Within DFT-r2SCAN, Ag substituting for Cu in SrCu4As2 (P42/mnm) (1 in 16) is found to have a density of electronic states g(E) within roughly 0.4 eV on either side of the Fermi level of 0.222 states/eV per atom.
Within DFT-HSE06, a neutral Pt-on-B antisite in Pt$_8$CaSrB$_2$ (P-31m) (36-atom cell) is found to have a density of electronic states g(E) within roughly 0.4 eV on either side of the Fermi level of 0.380 states/eV per atom.